Simulation summary

At the r2SCAN meta-GGA level, tetragonal InScN2 (space group P-4m2) (-1.5% uniaxial deformation along [001]) shows a mean atomic volume of 15.0 A^3/atom.
According to DFT-LDA, cubic Ni4PtZr (space group F-43m) (P = 2.5 GPa) has a mean atomic volume of 12.1 A^3/atom.
At the GGA-PBEsol level, ilmenite SnCdO3 (space group R-3) shows an elastic stiffness coefficient c33 of 171.7 GPa, an elastic stiffness coefficient c44 of 31.45 GPa, a Poisson's ratio (Hill) of 0.358, a longitudinal acoustic velocity (polycrystalline average) of 5.377 km/s, a v_t (polycrystal) of 2.530 km/s and a Debye temperature from elastic constants of 360.0 K. In the lab, SnCdO3 (perovskite structure, Pnma) shows a longitudinal speed of sound of 6.33 km/s (polycrystal) and a transverse speed of sound of 3.38 km/s (polycrystal).
According to r2SCAN meta-GGA, beta-ZrBaP2O8 has a density ρ of 3.823 g/cc, an average nearest-neighbor distance of 1.691 angstrom, a lattice parameter a of 5.281 angstrom, a c of 7.525 angstrom and a mean bond length between the Zr site and its 6 nearest neighbours of 2.066 angstrom.
At the r2SCAN meta-GGA level, rhombohedral AlAg2Ba (space group R-3m) (using the BaCu2Al cell parameters) shows an average nearest-neighbor distance of 2.759 angstrom and a mean bond length between the Ag site and its 6 nearest neighbours of 2.673 angstrom.
According to r2SCAN meta-GGA, L12 Ni3Fe (space group Pm-3m) (-3% uniaxial strain along [110], other dimensions held) has a magnetization M of 1.31 μ_B/atom. In experiments on unstrained Fe0.25Ni0.75 (Pm-3m), the saturation moment per atom is 1.22 μB (single crystal, 300 K, atomically ordered, volume magnetization).
At the GGA-PBEsol level, Al2NP (space group P3m1) shows a mean atomic volume of 15.0 A^3/atom.
According to WC, LiLa2NbO6 (space group P21/c) (+4.5% shear strain between [001] and [010]) has an energy relative to the unstrained structure of 5.393 meV per atom and a stress in shear of 3.039 GPa.